Calculated properties

r2SCAN+rVV10 gives GeH2 adsorbed on α-cristobalite SiO2(101) with 4.9 single silanols per nm² (coverage 0.61 per nm², intact) (remark: this method missed its lab check; at best metastable, as a reacted form is lower in r2SCAN+rVV10) an adsorption energy, negative when adsorption is favourable of -0.99 eV.